| crystal | method | remark | result |
|---|---|---|---|
| P63/mmc Cd(0001)/Pm-3m LuMg(111) stack | r2SCAN+rVV10 | - | W_sep 2.08 J m-2; shortest film–substrate distance 2.92 Å; contact potential across the interface 0.96 eV |
| Fm-3m Cs2GeF6(110) covered by I-42d AgGaSe2(101) | r2SCAN+rVV10 with HSE06 band edges | - | valence-band offset (AgGaSe2 minus Cs2GeF6) 5.09 eV; conduction-band offset (AgGaSe2 minus Cs2GeF6) -2.32 eV |
| P42/mnm RuO2(110)/Pnnm RuSb2(010) stack | r2SCAN+rVV10 | - | shortest film–substrate distance 2.01 Å; dipole-induced potential shift at the interface 1.07 eV |
| VSi2/Si(100) Schottky contact, with Ca segregated at the interface | r2SCAN | - | interface energy E_int 1.40 J m-2 |
| Fd-3m LaPt2(100)/P-4m2 AlInAs2(100) [zincblende (110)] stack | r2SCAN+rVV10 | - | shortest film–substrate distance 2.45 Å; dipole-induced potential shift at the interface -2.18 eV |
| crystalline W3Al electrode on a-Al2O3, with 7 interfacial O atoms per nm² | r2SCAN with HSE06 band edges | a learned potential made the glass; doubtful | ΦBp 4.225 eV |
| Fm-3m Ba2MgWO6(110) on Imma MgB7(010) | r2SCAN+rVV10 with HSE06 band edges | - | valence-band offset (Ba2MgWO6 minus MgB7) -3.09 eV; conduction-band offset (Ba2MgWO6 minus MgB7) -0.95 eV |
| AlGaAs (68.75% Al)–AlGaAs (25% Al) heterointerface, pseudomorphic on GaAs(001) | HSE06+SOC | - | conduction-band offset (Al0.25Ga0.75As minus Al0.6875Ga0.3125As) -0.078 eV; valence-band offset (Al0.6875Ga0.3125As minus Al0.25Ga0.75As) -0.253 eV; calculated bandgap of Al0.6875Ga0.3125As 1.954 eV; calculated bandgap of Al0.25Ga0.75As 1.623 eV |